Calculated properties

With r²SCAN+rVV10//rev-vdW-DF2, we obtain for cyclo[C(CH2CH2)CHCHCHCHCH](ads) + O(ads) → cyclo[C(CHCH2)CHCHCHCHCH](ads) + OH(ads) on Ru(10-15) (remark: not checked against measurements) a reaction energy relative to isolated adsorbed species, without coadsorbate interactions of -0.39 eV.

Calculations on a pair of neutral Pt and Pb atoms in vacuum (spin-polarized (unrestricted), lowest state found) with scalar-relativistic r²SCAN (remark: spin-contaminated, so the true ground state's may differ) yield a 2M_S at R = 0.5 Å of 0.00.

Calculations on an O vacancy near the interface of a Hf0.5Zr0.5O2 and SiO2 bilayer on Si(001), Hf0.5Zr0.5O2 outermost (4.7 Å into the amorphous Hf0.5Zr0.5O2 from interface 3, the second interface of SiO2 with Hf0.5Zr0.5O2, at a site bonded to 2 Hf + 1 Zr) with TASK (remark: one site in one model; the glass itself may hold the carrier; includes a wider rearrangement of the stack; not converged with the cell's size; a lower structure may be missing; the same calculation in HSE06 missed its lab check) yield a thermodynamic transition level ε(+2/0) relative to the Si valence band maximum of 0.55 eV.

Calculations on the post-reactive complex for ReF6 + Al(CH3)3 → Re(CH3)F5 + Al(CH3)2F (ligand exchange, gas phase) (S = 1/2) with ωB97M-V//ωB97X-D3(BJ) (remark: not checked against measurements; strong spin-orbit coupling is left out) yield an enthalpy relative to the separated reactants at 298 K of -212.0 kJ mol⁻¹.

With HSE06//r²SCAN+rVV10, we obtain for bare buckled-dimer Si(100), p(2×2) cell, following HCl adsorption to 1.7 × 10¹⁴ molecules cm⁻² (1.18 nm^2 surface supercell) (remark: r2SCAN+rVV10 missed its lab check on level shifts) a change in vacuum level on surface modification, aligned to the potential in the slab interior of 0.19 eV.

With r²SCAN-D4//ωB97X-D3(BJ), we obtain for the gas-phase dissociative ionization e⁻ + MoMeF3 → MoF3⁺ + CH3 + 2 e⁻ (remark: not checked against measurements) a thermochemical threshold Eth(0 K) of 11.58 eV.

Calculations on the adjacent Ge_B + H_ads pair in freestanding 1L h-BN with HSE06 hybrid DFT (remark: such values missed their lab check) yield an E(+/0) - E_VBM of -0.50 eV, an ε(+1/0) vs. vacuum of -7.06 eV, an E(0/-) - E_VBM of 5.76 eV and an ε(0/-1) vs. vacuum of -0.80 eV.

With B3LYP-D4/C-PCM, we obtain for the intermediate in the aqueous oxidation of the Si-Si bond of Si(OH)-Si across the dimer of a nine-atom cage cut from Si(100) and capped with H (a cluster model of silicon) by HO2⁻ (3 further explicit waters, etchant at 1 mol/L, multistep oxidation; at this point: adduct) a length of the Si–Si bond to the leaving group of 2.391 angstrom.

With DFT-LDA, we obtain for polar orthorhombic (Pca2_1) HfO2, Gd on 6.25% of cation sites, Ti on 3.12% of cation sites, compensating O vacancies on 1.56% of O sites (σ = 0, Hf29Gd2TiO63 SQS (one configuration), monodomain, direction 1 = longest axis, direction 3 = +P defined from the fluorite structure) (remark: not checked against measurements) a piezoelectric coefficient d33 of -2.1 pm/V, a piezoelectric coefficient d31 of -1.0 pm/V, a piezoelectric coefficient d32 of -1.8 pm/V, a piezoelectric coefficient d15 of -0.8 pm/V, a piezoelectric coefficient d24 of 9.2 pm/V and a film piezoelectric modulus d33,f under substrate clamping, along c of -3.04 pm/V.

Calculations on an ordered monolayer of the thiol C18H38S (R-SH → RS* + ½ H2, R = octadecyl) on pristine Rh(111) (molecules packed at 4.02 per nm², 1 to a cell) with optB88-vdW on rev-vdW-DF2 geometries (remark: this kind of calculation missed its lab check; such changes were mostly too negative; noisy by about 0.05 eV) yield a work function change upon coating of -1.59 eV.

With r²SCAN + T-matrix and Boltzmann transport, we obtain for hydrogen in an interstitial position in β-silicon nitride (P6_3/m) (defect charge +1, conc. 1E20 cm-3, w/o free-carrier scattering, directional avg.) (remark: this method missed its lab check on dopants that give free carriers; the defect's scattering is probably a little low; this method makes the pure crystal's conductivity far too high) a lattice thermal conductivity κL at 300 K for a boundary mean free path of 20 nm of 23.1 W/(m·K), a lattice thermal conductivity κL at 300 K for a boundary mean free path of 100 nm of 57.7 W/(m·K) and a lattice thermal conductivity κL at 300 K for a boundary mean free path of 1000 nm of 121 W/(m·K).

Calculations on a Ga atom (neighbours O at 1.80, 1.84 and 1.86 Å; nearest metal Zn at 2.84 Å; 2.02 Å from the defect) with the most spin in its sphere at an O vacancy (charge +1; the missing O was bonded to 2 Ga and 2 Zn; nearest metals Zn at 1.9 Å, Ga at 2.0 Å, Ga at 2.5 Å, Zn at 2.6 Å and Zn at 3.1 Å) in a-GaZnO (Ga:Zn = 1:1) with HSE06 on r²SCAN geometries (remark: not checked against measurements; a learned potential made the glass; this method's Ga and In couplings were 30 to 70% too small in two measured radicals; the isotropic part lacks core polarization; this form is never the stable one in HSE06) yield a ⁶⁹Ga Fermi-contact hyperfine constant of 836 MHz, a principal ⁶⁹Ga hyperfine coupling constant of smallest magnitude of 780 MHz, a ⁶⁹Ga hyperfine coupling Ayy (intermediate-magnitude principal value) of 787 MHz and a ⁶⁹Ga hyperfine coupling Azz (largest-magnitude principal value) of 942 MHz.

With RPBE//rev-vdW-DF2, we obtain for the elementary step CH3CH(CH3)CH3* + * → CH3C(CH3)CH3* + H* on tetragonal WSi2(112) with Si termination an apparent activation barrier, referenced to the gas-phase reactant of 1.84 eV.

Calculations on the reaction AlH2* + CuCl* → AlH2Cl* + Cu* on Cu(111) with optB88-vdW//rev-vdW-DF2 (remark: the same calculation in rev-vdW-DF2 missed its lab check; the saddle is only one stage's, and another may be higher; a lower minimum lies just before the saddle; DFT didn't follow the whole path; the top lies below the separated reactants or products) yield an ETS − EIS, with the reactants adsorbed separately as the initial state of -0.11 eV.

With ωB97X-D3(BJ), we obtain for gaseous GaBr⁺ (doublet, cation of: gallium monobromide) a ZPE correction of 0.019 eV and a harmonic frequency of 301 cm^-1.

With r²SCAN with HSE06 band edges, we obtain for a ruthenium substitutional on germanium in quartz-type germanium dioxide (remark: not converged with the cell's size; less sure for a partly filled d or f shell; an unsure finite-size correction; the carriers may be the host's own; a charge may not be stable; the host's gap may be too narrow) an E(3+/2+) - E_VBM of 0.44 eV and an E_CBM - E(3+/2+) of 5.05 eV.

Calculations on a peroxide defect (q = +2) formed by hole self-trapping in amorphous Ga-Zn oxide with Ga:Zn = 2:1 (residing within a few Å of an O atom with states at the top of the valence band, original first shell: 1 Ga at 1.82 Å, 2 Zn at 1.90 and 1.94 Å) with r2SCAN meta-GGA (remark: a learned potential made the glass; not checked against measurements, and a related check on crystals missed; a single hole may be bound too weakly; one site in one model; a lower form of another sort isn't counted; the holes would rather be in the valence band) yield a correlation energy U including structural relaxation of -0.76 eV.

Calculations on Cl–H bond scission of HCl* to Cl* + H* over the Al/Ni termination of NiAl(110) with RPBE//rev-vdW-DF2 (remark: not checked against measurements) yield a reaction energy relative to isolated adsorbed species, without coadsorbate interactions of -0.75 eV.

With RPBE//rev-vdW-DF2, we obtain for Ti(N(CH3)2)2 adsorbed on Al3Ti(110) terminated by a plane of Al atoms (remark: the same calculation in rev-vdW-DF2 missed its lab check) a formation energy taking Ti(s), CH4(g), NH3(g) and H2(g) as the reference states of 3.24 eV.

Calculations on Ga0.75Sc0.25N in the flat-layer P6_3/mmc-type hexagonal structure (planarity imposed), 16.7% of cation sites occupied by In (fully relaxed Ga28Sc12In8N48 supercell, one special quasi-random structure) with r²SCAN+rVV10 yield a Bader charge of Ga (average) of 1.67 e, a Bader charge of In (average) of 1.62 e, a Bader charge of Sc (average) of 1.90 e and a Bader charge of N (average) of -1.72 e.

Calculations on one Co atom on free-standing monolayer h-BN with a four-atom hole (one N and its three neighbours) whose 6 rim atoms are replaced by O (where it lands, in a periodic sheet of 68 atoms) with HSE06+rVV10 on r²SCAN+rVV10 geometries yield a HOMO level, with the atom-side vacuum level as zero of -3.54 eV and a LUMO energy relative to the vacuum level on the atom's side of -1.67 eV.

Calculations on Rh_i in amorphous W64B20N16 (largest-void insertion with ionic relaxation, mean of the per-site values) with RPBE on r²SCAN geometries (remark: the same calculation in r2SCAN missed its lab check; a learned potential made the glass; single hops understate the barrier to diffusion) yield a lowest hopping barrier (single jump) of 1.72 eV and a solution energy at the easiest hop's saddle against bulk Rh of 1.94 eV.

Calculations on gaseous Zr(OH) with r²SCAN-D4//PBE0-D3(BJ) yield an energy of the quartet relative to the doublet of 1.7 kJ/mol.

With r2SCAN meta-GGA, we obtain for La on Zn's site in Zn2SnO4 (P4122) (on the 4c site with 4 O neighbours at a mean 1.99 Å) a QTAIM charge of the La atom with the defect in the +1 charge state of 2.16 e.